* MgO3Zn2(11-20) (P-3m1, no. 164), 9.0 Å film: DFT (r2SCAN) specific surface energy 1.94 J m-2
* SnBi4S7 (P-3m1), As substituting for S (site 2 of 4), 1 in 21: DFT-LDA (remark: doubtful: it includes the strain energy of another functional's geometry) substitution energy 1.19 eV
* YRhBC (P4/nmm), neutral C-on-B antisite, 32-atom cell, from the pure elements: DFT (r2SCAN) energy of formation 0.77 eV
* ScRuGa5 (P4/mmm), Lu substituting for Sc, 1 in 4: PET-OMat-S (machine-learned potential) substitution energy 0.01 eV